Computed values

compound & space group & case & theory & remark & result \\
\hline
CuScHfSe4 & Imma & electrons & r²SCAN with spin–orbit coupling & The undoped crystal's own electrons and holes change the coefficient by 10 μV/K or more up to 10¹⁹ per cm³ at 300 K, up to 10¹⁹ at 600 K and up to 10²⁰ at 900 K, and the second set's often at heavier doping and lower temperature too. Those values hang on the gap, and on giving electrons and holes the same relaxation time. r2SCAN usually makes a gap too narrow. HSE06 gives these bands a gap of 0.47 eV & Seebeck coefficient S at T = 600 K and doping concentration 1e+18 cm⁻³ -10 μV/K; Seebeck coefficient S at T = 600 K and doping concentration 1e+19 cm⁻³ -47 μV/K; Seebeck coefficient S at T = 600 K and doping concentration 1e+20 cm⁻³ -92 μV/K \\
NdGa$_{2}$Al$_{2}$ & I4/mmm & - & r²SCAN & - & average on-site force constant of Nd 76 N/m; average on-site force constant of Ga 116 N/m; average on-site force constant of Al 91 N/m \\
ScGe & Cmcm & at 600 K & r²SCAN & metallic, and in good metals electrons carry most of the heat; by r2SCAN, their part is 34 W/(m K) at 300 K; the lattice part leaves out scattering by electrons, so may be too high & lattice thermal conductivity (k$_{L}$) 7.9 W/(m·K); isotopically pure lattice thermal conductivity 8.2 W/(m·K); κ$_{L}$ at 100 nm grain size 6.2 W/(m·K); phonon thermal diffusivity 3.7 mm²/s; constant-volume volumetric heat capacity ρc_v 2.13 MJ/(m³ K); anharmonic phonon linewidth as a percentage of phonon frequency (weighted by heat capacity) 1.2 \\
TmIrSn & P-62m & - & r²SCAN & - & ω$_{p}$ 3.7 eV; ⟨v_F²⟩^(1/2) 0.42 ×10⁶ m/s; DOS at E$_{F}$ summed over both spin channels 0.61 per eV per atom; electron-phonon coupling parameter λ$_{ep}$ 0.61; λ$_{tr}$ 0.73; phonon energy at 50% of the integrated transport EPC strength λ$_{tr}$ 9.5 meV \\